Simulation summary

rev-vdW-DF2 gives the elementary step *Ti(NH₃)Br₄ → *Ti(HBr)(NH₂)Br₃ on the N/Ti-terminated (100) surface of TiN (remark: this method missed its lab check; further bonds break past the saddle) an activation barrier from the adsorbed reactant of 1.44 eV.
optB88-vdW//rev-vdW-DF2 predicts that H loss from CH₂OH* to give CHOH* and H* on the N-terminated (10-11) facet of epsilon-TaN (remark: the same calculation in rev-vdW-DF2 missed its lab check) has an activation barrier from the adsorbed reactant of 0.84 eV.
optB88-vdW//rev-vdW-DF2 predicts that *CH₃CHCH₂ → *CH₂CHCH₂ + *H on Ir(211) predosed with oxygen to 3.7 atoms nm⁻² (in-plane cell area 1.09 nm²) (remark: the same calculation in rev-vdW-DF2 missed its lab check on clean surfaces' barriers; the barrier may be too high, as the path starts above the reactants' lowest state) has an activation barrier from the adsorbed reactant of 0.60 eV, a reverse activation barrier from the separately adsorbed products of 0.85 eV and an energy of the transition state less that on the clean surface, both relative to the gas of 0.98 eV.
RPBE//rev-vdW-DF2 gives the reaction cyclo[C(CH2CH3)CH2CH2CH2CH2CH2]* → cyclo[C(CH2CH3)CH2CH2CH2CH2CH]* + H* on Ru(10-11) an activation barrier from the adsorbed reactant of 0.24 eV.
RPBE//rev-vdW-DF2 gives the dissociation of adsorbed C₂H₆ into adsorbed C₂H₅ and H on Mo(321) (remark: the reactant is unbound in this method, so this means little) an activation barrier from the adsorbed reactant of 0.69 eV.
rev-vdW-DF2 predicts that CH₃N(CH₃)CH₂CHN(CH₃)CH₃* → CH₃N(CH₃)CH₂CH* + N(CH₃)₂* on Si-terminated CoSi₂(111) (remark: this method missed its lab check) has an activation barrier from the adsorbed reactant of 0.61 eV.
rev-vdW-DF2 predicts that the elementary step CH₃CH(CH₃)NCCHNC(CH₃)CH₃* → CH₃CH(CH₃)NCCH* + CH₃C(CH₃)N* on CoSi(100) with mixed Co/Si termination (remark: this method missed its lab check; the barrier may be too low, as DFT didn't follow the whole path) has an activation barrier from the adsorbed reactant of 1.46 eV and an energy of the transition state relative to the gas-phase reactant of -2.17 eV.
RPBE//rev-vdW-DF2 predicts that BO* → B* + O* on Al-terminated γ-TiAl(110) has an activation barrier from the adsorbed reactant of 1.14 eV.
rev-vdW-DF2 gives PH₃(a) → PH₂(a) + H(a) on NiSi(111)-Ni/Si (remark: this method missed its lab check) an activation barrier from the adsorbed reactant of 0.34 eV and an energy of the transition state relative to the gas-phase reactant of -0.48 eV.
rev-vdW-DF2 gives conversion of adsorbed cyclo[C(C)CCHCHCH] to adsorbed CCHCHCHCC on NiAl(110) terminated by both Al and Ni (remark: this method missed its lab check) an activation barrier from the adsorbed reactant of 0.64 eV.
r2SCAN+rVV10//rev-vdW-DF2 predicts that the decomposition of adsorbed Al(N(CH₃)₂)2Br to adsorbed Al(N(CH₃)₂)2 and adsorbed Br on Al₃Sc(111) terminated by both Al and Sc (remark: the same calculation in rev-vdW-DF2 missed its lab check) has an activation barrier from the adsorbed reactant of 0.35 eV and an energy of the transition state relative to the gas-phase reactant of -1.90 eV.
RPBE//rev-vdW-DF2 predicts that the surface reaction CCC_ads → C2_ads + C_ads at the Si-terminated (110) surface of Mo₅Si₃ (remark: the saddle has no imaginary mode on a rigid slab) has an activation barrier from the adsorbed reactant of 2.03 eV.
RPBE//rev-vdW-DF2 gives the reaction CH3CNC* → CH3C* + CN* on Ni-terminated δ-Ni2Si(100) (axes b < a < c) an activation barrier from the adsorbed reactant of 0.74 eV.
rev-vdW-DF2 predicts that the reaction Ta((CH3)3CN)* → Ta(CH3C(CH2)(CH3)N)* + H* on Si-terminated TaSi2(10-12) (remark: this method missed its lab check; the barrier may be too low, as DFT didn't follow the whole path) has an activation barrier from the adsorbed reactant of 0.98 eV.
RPBE//rev-vdW-DF2 predicts that the reaction Co(CH3N(CH3)CH2CHN(CH3)CH3)Cl2* → CoCl2* + CH3N(CH3)CH2CHN(CH3)CH3* on Al/Co-terminated CoAl(110) (remark: may include the slab's own magnetism; the barrier may be far too high, as the path may not begin at the reactant's lowest pose) has an activation barrier from the adsorbed reactant of 1.35 eV.
rev-vdW-DF2 predicts that the dissociation of adsorbed (CH₃)₃CNH into adsorbed (CH₃)₃CN and H on Mo/N-terminated β-Mo₂N(001) (remark: this method missed its lab check) has an activation barrier from the adsorbed reactant of 0.98 eV.
optB88-vdW//rev-vdW-DF2 predicts that the reaction BHCl2* → BHCl* + Cl* on Rh(211) (remark: the same calculation in rev-vdW-DF2 missed its lab check) has an activation barrier from the adsorbed reactant of 0.17 eV and an energy of the transition state relative to the gas-phase reactant of -1.79 eV.
rev-vdW-DF2 predicts that the reaction CH3C(C)NCHC* → CH2C(C)NCHC* + H* on Ni(111) (remark: this method missed its lab check) has an activation barrier from the adsorbed reactant of 1.25 eV.
rev-vdW-DF2 predicts that SiBrI₂_ads → SiBrI_ads + I_ads on silicon-terminated TiSi₂(111) with the C54 structure (remark: this method missed its lab check) has an activation barrier from the adsorbed reactant of 0.08 eV.
optB88-vdW//rev-vdW-DF2 gives the reaction Al(N(CH3)2)2I* → Al(N(CH3)2)I* + N(CH3)2* on Al-terminated θ-CuAl2(001) (remark: the same calculation in rev-vdW-DF2 missed its lab check) an activation barrier from the adsorbed reactant of 0.90 eV and an energy of the transition state relative to the gas-phase reactant of -2.05 eV.
rev-vdW-DF2 predicts that Nb(CO)₄* → Nb(CO)₃* + CO* on Si-terminated NbSi₂(10-12) (remark: this method missed its lab check; the surface itself rearranges) has an activation barrier from the adsorbed reactant of 0.61 eV.
rev-vdW-DF2 gives the splitting of CH₃CH* into CH₃* and CH* on the silicon-terminated (021) face of ZrSi₂ (c the shortest axis, b the longest) (remark: this method missed its lab check) an activation barrier from the adsorbed reactant of 1.88 eV.
rev-vdW-DF2 gives the reaction Al(N(CH3)2)F2* → AlF2* + N(CH3)2* on Al-terminated Al3Ta(110) (remark: this method missed its lab check) an activation barrier from the adsorbed reactant of 1.09 eV and an energy of the transition state relative to the gas-phase reactant of -1.65 eV.
r2SCAN+rVV10//rev-vdW-DF2 gives the CH₃CCH* → CH₃CC* + H* step on the Si-terminated PtSi(011) slab (axes b < a < c) (remark: the same calculation in rev-vdW-DF2 missed its lab check) an activation barrier from the adsorbed reactant of 2.13 eV and an energy of the transition state relative to the gas-phase reactant of -0.41 eV.
optB88-vdW//rev-vdW-DF2 predicts that the reaction Ru(acac)2* → Ru(CH3C(O)CC(CH3)O)(acac)* + H* on Ru/Si-terminated CsCl-type RuSi(110) (acac: acetylacetonate) (remark: the same calculation in rev-vdW-DF2 missed its lab check) has an activation barrier from the adsorbed reactant of 2.20 eV.
optB88-vdW//rev-vdW-DF2 predicts that the reaction Mo(C6H6)* → Mo(cyclo[CCHCHCHCHCH])* + H* on Si-terminated hexagonal MoSi2(10-11) (remark: the same calculation in rev-vdW-DF2 missed its lab check) has an activation barrier from the adsorbed reactant of 2.06 eV.
rev-vdW-DF2 predicts that the reaction AlH3(N(CH3)3)* → AlH2(N(CH3)3)* + H* on Al-terminated RuAl(100) precovered with 2.5 acac per nm² (1.61 nm² cell, acac: acetylacetonate) (remark: this method missed its lab check on clean surfaces' barriers) has an activation barrier from the adsorbed reactant of 1.03 eV and an energy of the transition state relative to the gas-phase reactant of -0.72 eV.
RPBE//rev-vdW-DF2 gives the reaction CH2CHCC* → CHCHCC* + H* on Al/Ir-terminated IrAl(110) an activation barrier from the adsorbed reactant of 0.44 eV.
RPBE//rev-vdW-DF2 gives CH₃N(CH₃)CH₂CHN(CH₂)CH₃_ads → CH₃N(CH₃)CH₂CN(CH₂)CH₃_ads + H_ads on silicon-terminated NiSi₂(111) an activation barrier from the adsorbed reactant of 1.36 eV.
RPBE//rev-vdW-DF2 gives the reaction Al(CH3CH(CH2)CH3)3Cl* → Al(CH3CH(CH2)CH3)3* + Cl* on Al/Rh-terminated RhAl(110) (remark: the barrier may be too low, as DFT didn't follow the whole path) an activation barrier from the adsorbed reactant of 0.30 eV.
RPBE//rev-vdW-DF2 gives the dissociation of adsorbed COH into adsorbed CO and H on W(110) an activation barrier from the adsorbed reactant of 1.09 eV.